Computed values

At the GGA-PBEsol level, K2S5 (space group C2/m) shows an incompressibility of 22 GPa.

According to PET-OMat-S (machine-learned potential), TiPtNi2Ge2 (space group P4mm) has an incompressibility of 162 GPa.

According to r²SCAN, TiGeO4 (space group I-4) (on the lattice of SiGeO4) has an incompressibility of 26 GPa.

According to HSE06, CaLa2SiO6 (space group R-3) has an incompressibility of 154 GPa.

According to GGA-PBEsol, Rh2Cd3 (space group P-3m1) has an incompressibility of 118 GPa.

At the PET-OMat-S (machine-learned potential) level, Mg4Pt2PdCu (space group R-3m) shows an incompressibility of 100 GPa.

According to HSE06, Ti5Pt4Au (space group P4/mmm) has an incompressibility of 204 GPa.

According to HSEsol, NiCu2Al4 (space group Cmmm) (on the lattice of IrCu2Al4) has an incompressibility of 107 GPa.

According to GGA-PBEsol, NbW4CrN6 (space group P-6m2) (spins ferromagnetic) has an incompressibility of 362 GPa.

At the r²SCAN level, SrHOI (space group C2/m) (on the lattice of SrHOBr) shows an incompressibility of 47 GPa.

At the r²SCAN level, CoPtAs (space group F-43m) (remark: doubtful: the cells may be in different spin or electronic states, so their differences needn't come from the stated change) shows an incompressibility of 140 GPa.

At the PET-OMat-S (machine-learned potential) level, ZnCd3Te4 (space group Pm-3m) shows an incompressibility of 46 GPa.

At the SevenNet-0 (machine-learned potential) level, CoNi2Si3 (space group P4/mmm) (remark: doubtful: it relaxed to a cell whose proportions differ from the given one's by over 8%) shows an incompressibility of 207 GPa.

According to GGA-PBEsol, Ru4Ni5 (space group I4/mmm) has an incompressibility of 272 GPa.

At the PET-OMat-S (machine-learned potential) level, Li3NbS2Se2 (space group Cmm2) shows an incompressibility of 10 GPa.

According to GGA-PBEsol, Ca2YSe3 (space group P-3m1) (on the lattice of Ca2YS3) has an incompressibility of 101 GPa.